| compound | symmetry | functional | result |
|---|---|---|---|
| Sn$_2$SeI$_2$ | R$\bar{3}$m | r2SCAN+rVV10 | layer thickness between outermost nuclei 7.22 Å; layer strain when freed 0.0 %; layer spacing in the crystal 10.53 Å; shortest contact between layers 4.17 Å |
| NbIrS$_4$ | Pmn2$_1$ | r2SCAN+rVV10 | layer thickness between outermost nuclei 3.30 Å; layer strain when freed 0.0 %; layer spacing in the crystal 5.90 Å; shortest contact between layers 3.48 Å |
| HfTe$_2$ | P$\bar{3}$m1 | r2SCAN+rVV10 | layer thickness between outermost nuclei 3.49 Å; layer strain when freed 0.0 %; layer spacing in the crystal 6.76 Å; shortest contact between layers 4.00 Å |
| Y$_3$As$_2$ | P$\bar{3}$m1 | r2SCAN+rVV10 | layer thickness between outermost nuclei 6.44 Å; layer strain when freed -0.4 %; layer spacing in the crystal 9.57 Å; shortest contact between layers 3.86 Å |
| NiGeS$_3$ | Amm2 | r2SCAN+rVV10 | layer thickness between outermost nuclei 2.91 Å; layer strain when freed 0.0 %; layer spacing in the crystal 5.99 Å; shortest contact between layers 3.36 Å |
| C$_8$H$_4$CuN$_2$O$_4$ | Pnma | r2SCAN+rVV10 | layer thickness between outermost nuclei 9.92 Å; layer spacing in the crystal 7.62 Å; shortest contact between layers 1.90 Å |
| C$_{10}$H$_8$N$_6$Se$_2$Zn | Cmce | r2SCAN+rVV10 | layer thickness between outermost nuclei 8.34 Å; layer spacing in the crystal 7.83 Å; shortest contact between layers 2.94 Å |
| CaMnCl6 | C2 | r2SCAN+U+rVV10 | layer thickness between outermost nuclei 2.70 Å; layer spacing in the crystal 5.67 Å; shortest contact between layers 3.47 Å |
| Sr$_6$GaN | C2/m | r2SCAN+rVV10 | layer thickness between outermost nuclei 3.70 Å; layer spacing in the crystal 5.98 Å; shortest contact between layers 4.11 Å |
| Ba4Cu | Cmce | r2SCAN+rVV10 | layer thickness between outermost nuclei 4.96 Å; layer spacing in the crystal 7.94 Å; shortest contact between layers 4.57 Å |
| C$_{11}$H$_{16}$Cu$_3$N$_6$OS$_3$ | P$\bar{1}$ | r2SCAN+rVV10 | layer thickness between outermost nuclei 10.80 Å; layer spacing in the crystal 8.88 Å; shortest contact between layers 2.34 Å |
| BaCaNi$_3$ | P3m1 | r2SCAN+rVV10 | layer thickness between outermost nuclei 4.62 Å; layer strain when freed 0.2 %; layer spacing in the crystal 8.59 Å; shortest contact between layers 4.53 Å |